First-principles data

We ran rev-vdW-DF2 on r2SCAN+rVV10 geometries on the reaction Si-O + NH3 → Si-NH2 + H-O of one molecule with one Si-O bond in porous organosilicate glass (SiCOH) with two methyl groups to three Si (modelled as Si27C18O45H54) (at one 1.62 Å bond picked as typical, with the attacked Si bonded to 3 O and 1 C, and the leaving O to 2 Si at an angle of 152° to the bond) (remark: the same calculation in r2SCAN+rVV10 missed its lab check on reaction energies; the glass is a bond-switching model) and found that its ΔrE relative to the infinitely separated molecule and glass, negative if exoergic is 0.60 eV.
When an O atom (bonded to 3 In at 2.07 to 2.14 Å) in a-InGaZnO (In:Ga:Zn = 4:2:3) (defect-free, melt-quenched sample 3) is calculated with r2SCAN with semicore states (remark: such values missed their lab check; a learned potential made the glass), the C_Q (e²qQ/h) of ¹⁷O is 3.38 MHz.
We ran r2SCAN+rVV10 on rock salt GaN with Zn on 8.33% of the cation sites and Ta on 4.17% of the cation sites (stress-free, one quasi-random Ga42Zn4Ta2N48 cell) (remark: this method missed its lab check) and found that its energy relative to the wurtzite phase is 788.1 meV per formula unit.
When an ordered monolayer of the thiol C11H22S (R-SH → RS* + H*, R = undec-10-enyl, H* on a surface anion) on bare monoclinic WO3(001) substrate (coverage 1.84 molecules nm⁻², 1 per surface cell) is calculated with BEEF-vdW on rev-vdW-DF2 geometries (remark: not checked against measurements; protons moved, so the layer isn't quite the equation's product), the SAM formation energy per molecule vs the unfunctionalized surface and gas-phase precursor (negative if exothermic) is -1.21 eV.
When a surface Si atom (bonded to 3 Co and 2 Si, and to Al of the adsorbate; level with the adsorbate-free surface's top heavy atom; one of 2 alike) beside reacted AlMe2Cl (split into CH3AlCl (on Co and Si) and CH3 (on Si)) on CoSi2(111) (bare, Si-Co-Si termination) (θ = 0.91 nm⁻²) is calculated with RPBE ΔSCF on r2SCAN+rVV10 geometries (remark: its lab check passed, but had no case like this; other products may be lower), the Si 2p3/2 binding energy (referenced to the Fermi level, calibrated to one measured line) is 98.79 eV and the silicon 2p3/2 core-electron binding energy shift (ΔCEBE) from the same level in the substrate is -0.71 eV.
We ran rev-vdW-DF2//r2SCAN+rVV10 on the reaction C4H10N* + H2O → BuNH2 + OH* at a full inhibitor layer of butylamine (bound by BuNH2 → C4H10N* + ½ H2; 6.1 per nm²) on bare Cu(111) (1.48 nm² cell) (remark: r2SCAN+rVV10 missed its lab check on layers' densities and losses; an unconfirmed saddle) and found that its apparent barrier (transition state vs. separated reactants) is 0.36 eV and its largest local barrier along the path, from an on-path minimum is 0.01 eV.
We ran transition-state theory on rev-vdW-DF2//r2SCAN+rVV10 on tetrakis(ethylmethylamido)hafnium adsorbed on bare noncrystalline HfO2 (1.19 nm² supercell) (remark: this method missed its lab check on desorption; crowded by its periodic images; one patch of a glass that a learned potential made; the adsorbed molecule has a nearly broken bond) and found that its Ea(molecular desorption, 250 °C) in the Arrhenius rate law is 2.95 eV, its 150 °C rate constant for desorption as the intact molecule, as log10(k/s⁻¹) is -12.9, its 250 °C rate constant for desorption as the intact molecule, as log10(k/s⁻¹) is -6.1, its 350 °C rate constant for desorption as the intact molecule, as log10(k/s⁻¹) is -1.6 and its 450 °C rate constant for desorption as the intact molecule, as log10(k/s⁻¹) is 1.7.
We ran r2SCAN on CsCl-type LuCd (Pm-3m) and found that its cell length a is 3.643 Å. Experimentally, it has a = 3.64 Å (CsCl type, 298 K).
When surface-bound SiH3N(CH3)2 on silicon-terminated C54-TiSi2(111) is calculated with rev-vdW-DF2 (remark: this method missed its lab check on binding energies; some starts fell apart, so it may be short-lived), the adsorption Gibbs free energy ΔG_ads(T, p) at T = 200 °C and p = 10 Pa, harmonic approximation is 0.34 eV, the adsorption Gibbs free energy ΔG_ads(T, p) at T = 300 °C and p = 10 Pa, harmonic approximation is 0.63 eV and the adsorption Gibbs free energy ΔG_ads(T, p) at T = 400 °C and p = 10 Pa, harmonic approximation is 0.90 eV.
When the formation of Cl⁻ and neutral GaCl2(py) by DEA to GaCl3(py) in the gas phase (py: pyridine) is calculated with ωB97M-V//ωB97X-D3(BJ) (remark: not checked against measurements), the thermochemical reaction threshold ΔE(0 K) is 0.91 eV.
When a vacancy–nitrogen defect pair (VIn–NO) in InGaZnO4 (P2/m) (Ga and Zn ordered in rows, charge 0, spin 1, on the In site with 6 O at a mean 2.19 Å and the O site with 1 Ga and 3 In at a mean 2.15 Å, about C1 symmetry, nucleus: O with 1 N at 1.23 Å, part of the defect, 1.23 Å from the atom with the most spin) is calculated with HSE06, the ¹⁷O Fermi contact term is -35.3 MHz, the oxygen-17 anisotropic hyperfine constant b, defined by A∥ = a + 2b is 39.7 MHz, the nuclear quadrupole coupling constant of ¹⁷O is -5.53 MHz, the quadrupole asymmetry parameter is 0.10, the local spin population from Voronoi analysis is 0.856 electrons and the Ns↑ − Ns↓ in the atom's PAW sphere is 0.013 electrons.
We ran scalar-relativistic r2SCAN on the germanium–niobium neutral-atom pair in isolation (interaction energy as a fraction of the bare internuclear repulsion, lowest state identified) (remark: not checked against measurements) and found that its interatomic screening function at 1.3 Å separation is 0.00275, its interatomic screening function at 1.4 Å separation is 0.00187, its interatomic screening function at 1.5 Å separation is 0.00124, its interatomic screening function at 1.6 Å separation is 0.000776, its interatomic screening function at 1.8 Å separation is 0.000162 and its interatomic screening function at 2 Å separation is -0.000141.
When the gas-phase ion-pair formation e⁻ + MoO2(Me-amd)2 → MoO2(Me-amd)⁺ + Me-amd⁻ + e⁻ (Me-amd: N,N'-dimethylacetamidinato) is calculated with ωB97M-V//ωB97X-D3(BJ) (remark: not checked against measurements), the thermochemical reaction threshold ΔE(0 K) is 8.46 eV.
When a Zn atom (neighbours O at 1.91, 1.94 and 2.18 Å; H at 1.61 Å; nearest metal Ga at 3.14 Å; 1.61 Å from the defect) at interstitial H (charge -1; as H on metal; nearest metals Zn at 1.6 Å, In at 1.9 Å, Ga at 2.8 Å, In at 2.9 Å and In at 2.9 Å) in a-InGaZnO (In:Ga:Zn = 1:2:1) is calculated with r2SCAN (remark: such values missed their lab check; a learned potential made the glass; usually not the lowest form at this charge), the C_Q(⁶⁷Zn) is 24.1 MHz and the η (EFG) is 0.31.
When a hydrogen–magnesium defect pair (H_i–Mg_Ti) in anatase TiO2 (global-minimum configuration found for each charge state) is calculated with HSE06 (remark: not checked against measurements), the relaxation volume ΔV_rel of the -1 charge state, Fermi energy at the valence band edge is 5.3 Å3, the relaxation volume of the defect with charge -1, electron chemical potential at the CBM is 5.5 Å3, the biaxial strain coefficient of the formation energy ((001) plane, tensile strain positive) in charge state -1, Fermi energy at the valence-band maximum is -161 meV/%, the strain derivative of the defect formation energy for uniaxial stress along [100] (tensile strain positive), charge state -1, EF at the VBM, minimum over defect orientations is -92 meV/% and the strain coefficient of the formation energy (tension positive) for uniaxial loading along [100] with free lateral relaxation, most positive over orientations, charge -1, Fermi level at EV is -36 meV/%.
We ran scalar-relativistic LDA on the carbon–gallium neutral-atom pair in isolation (lowest state found, impact parameter b = 0, vs. Ecm) (remark: not checked against measurements) and found that its closest-approach distance at 1 eV is 1.376 Å, its closest-approach distance at 3 eV is 1.311 Å, its closest-approach distance at 10 eV is 1.172 Å, its closest-approach distance at 30 eV is 0.979 Å, its closest-approach distance at 100 eV is 0.734 Å and its closest-approach distance at 300 eV is 0.539 Å.
We ran PBEsol on polar orthorhombic (Pca21) Hf0.5Zr0.5O2 with Ca on 3.12% of the cation sites and compensating vacancies on 1.56% of the O sites (clamped to the polar phase's (111) plane at +3% biaxial strain, in its own lowest orientation, one quasi-random Zr16Hf15CaO63 cell) (remark: not checked against measurements) and found that its shortest axis of the pseudocubic unit cell is 5.105 Å, its intermediate pseudo-cubic cell parameter is 5.119 Å and its longest pseudocubic lattice parameter is 5.306 Å.
When the etch step (*O)SiF3 + HF(g) → *OH + SiF4(g) (HF breaking the last Si-O back bond; once the site has reacted with 2 HF) on amorphous SiO2 with an OH coverage of 4.1 nm⁻² (1.45 nm² cell, Si site starting with 1.56, 1.57 and 1.57 Å bonds to F and one 1.60 Å bond to O) is calculated with rev-vdW-DF2//r2SCAN+rVV10 (remark: not checked against measurements; one patch of a glass that a learned potential made; one site of one small amorphous model; the surface is metastable, as it has a lower form), the pre-reaction adsorption energy, negative for a bound state is -0.50 eV, the reaction energy ΔE = E(separated products) − E(separated reactants) is -0.07 eV, the overall reaction energy at the most favorable site found, separated reactants to separated products is -0.26 eV and the energy of reaction from the isolated reactants to the adsorbed products, without desorption is -0.38 eV.
When a vacancy of O next to a vacancy of O in HfSiO4 (I41/amd) (charge -1, spin 1/2, about C1 symmetry, nucleus: O with 1 Si at 1.70 Å and 2 Hf at 2.09 to 2.22 Å, 4.15 Å from the atom with the most spin) is calculated with HSE06 (remark: this charge is never the stable one), the ¹⁷O HFC principal value Aii (lowest in magnitude) is -15.2 MHz, the intermediate-magnitude principal value of the ¹⁷O hyperfine tensor is -15.5 MHz, the largest-magnitude principal value of the ¹⁷O hyperfine tensor is -19.6 MHz and the core contribution to the ¹⁷O Fermi contact term is 0.74 MHz.
When the reaction [CH3S]* + MoCl5 → Cl* + [CH3S]MoCl4 at a full inhibitor layer of methanethiol (bound by MeSH → CH3S* + ½ H2; 6.2 per nm²) on TiN (100), bare (1.78 nm² supercell) is calculated with r2SCAN+rVV10 (remark: not checked against measurements; other bonds change too), the net reaction energy with reactants and products at infinite separation is -0.39 eV.
When interstitial tantalum (Ta_i) in CaF2 (Fm-3m) is calculated with DD-RSH-CAM (remark: this charge state isn't settled), the r_min(Ta–F), charge state q = +5 is 1.95 Å, the r_min(Ta–F), charge state q = +4 is 2.01 Å, the r_min(Ta–F), charge state q = +3 is 2.13 Å, the r_min(Ta–F), charge state q = +2 is 2.21 Å, the r_min(Ta–F), charge state q = +1 is 2.28 Å and the r_min(Ta–F), charge state q = 0 is 2.08 Å.
We ran harmonic transition-state theory on rev-vdW-DF2 on HCO* dissociation to CO* + H* over the hexagonal MoSi2(10-11) surface with Si termination (remark: this method missed its lab check on barriers; the saddle has no imaginary mode on a rigid slab; a much lower path may exist; the saddle is mainly another motion than the bond's breaking) and found that its log10 of the forward rate coefficient in s⁻¹ at 200 °C is 1.1, its log10 of the forward rate coefficient in s⁻¹ at 300 °C is 3.3, its log10 of the forward rate coefficient in s⁻¹ at 400 °C is 4.9 and its base-10 logarithm of the per-site reverse rate constant in s⁻¹ at 300 °C and unit coverages is 0.8.
When the band of the umbrella of CH3 bonded to Si (3 modes per cell) at the reacting site after the step O-H* + SiMe3(NMe2) → O-SiMe3* + HNMe2 on hydroxyl-covered (0001) face of alpha-Al2O3 with 15.3 bridged OH groups/nm² (cell area 1.4 nm²) is calculated with rev-vdW-DF2 (remark: such values missed their lab check in r2SCAN+rVV10; the product may have lower forms), the intensity-weighted mean harmonic frequency is 1212 cm^-1.
When polar orthorhombic (Pca21) HfO2 with Sr on 3.12% of the cation sites and compensating vacancies on 1.56% of the O sites (clamped to the polar phase's (111) plane at +3% biaxial strain, in its own lowest orientation, one quasi-random Hf31SrO63 cell) is calculated with r2SCAN (remark: not checked against measurements), the relative energy with respect to the ferroelectric Pca2_1 film is 0.0 meV per formula unit.
When the aqueous cleavage of the Si-O bond of Si(CH3)3-OSi(OH)3 (a cluster model of a silylated oxide or low-k film) by HCl (direct reaction with 1 M pre-associated etchant without forming an adduct, 3 extra explicit solvent waters) is calculated with PBE0-D3(BJ)/SMD//B3LYP-D4 (remark: this method missed its lab check), the Gibbs free energy of the reactant complex relative to the separated reactants at 25 °C is 8.0 kJ/mol, the free energy of activation (ΔG‡) measured from the separate reactants for Si-O bond rupture accompanied by Si-Cl bond formation and hydrogen transfer at 25 °C is 104.9 kJ/mol and the ΔG of the product complex vs. separated reactants (25 °C) is 44.7 kJ/mol.
We ran B2GP-PLYP-D3(BJ)//ωB97X-D3(BJ) on gaseous ZrCl3(NHMe) (name: trichloro(methylamido)zirconium) (remark: not checked against measurements) and found that its vertical ionization potential is 9.75 eV, its adiabatic IE is 9.03 eV, its vertical electron affinity EA_v is 0.36 eV, its adiabatic electron affinity is 0.91 eV and its VDE (anion) is 1.47 eV.
We ran RPBE on an isolated Cu adatom on 2 ML of pseudomorphic Re on Ru(0001) (remark: not checked against measurements; the added element's arrangement is assumed) and found that its lowest hopping diffusion barrier is 0.131 eV.
We ran B2GP-PLYP-D3(BJ)//ωB97X-D3(BJ) on the gas-phase dissociative electron attachment e⁻ + Si(tBu)F2 → Si(tBu)F + F⁻ (remark: not checked against measurements) and found that its thermochemical reaction threshold ΔE(0 K) is 1.90 eV.
When Ni4Au2Si7 (C2/m) (r2SCAN-relaxed structure, b < c < a) is calculated with r2SCAN + Boltzmann transport with a constant mean free path (remark: not checked against measurements), the relative resistivity change in a transverse magnetic field (orbital effect, averaged over three axes, B times mean free path of 100 T nm) is 1.6 %, the relative resistivity change in a transverse magnetic field (orbital effect, averaged over three axes, B times mean free path of 1000 T nm) is 40 %, the three-axis-averaged longitudinal orbital magnetoresistance at Bλ = 100 T·nm is 0.85 % and the three-axis-averaged longitudinal orbital magnetoresistance at Bλ = 1000 T·nm is 18 %.
When Pt_Se point defect in suspended monolayer 2H-MoSe2 is calculated with rev-vdW-DF2 (remark: a lower bound, as the guest's own compounds aren't counted; not checked against measurements), the formation energy of the neutral defect under Mo-rich conditions, with μ_Pt referenced to fcc Pt is 1.80 eV and the formation energy of the neutral defect under Se-rich conditions, with μ_Pt referenced to fcc Pt is 2.72 eV.
We ran CCSD(T)//ωB97X-D3(BJ) on the formation of the MoCl4⁺/F⁻ ion pair in electron collisions with free MoFCl4 molecules (remark: not checked against measurements; some of this molecule's thresholds have a large triples correction) and found that its thermochemical reaction threshold ΔE(0 K) is 8.77 eV.
We ran PBEsol + Landauer transport on boron at the symmetric [1-10] tilt boundary Σ3 (112) of fcc iridium (interstitial segregant, 2.76 atoms/nm² of boundary) (remark: the same calculation in r2SCAN missed its lab check on pure metals' clean boundaries; may not be converged) and found that its ΔRA relative to the clean boundary is -0.050 fΩ m², its area-normalized resistance is 0.513 fΩ m², its mean probability of electron backscattering at the interface is 50.8 % and its Landauer conductance divided by cross-sectional area is 0.9899 ×10¹⁵ S/m².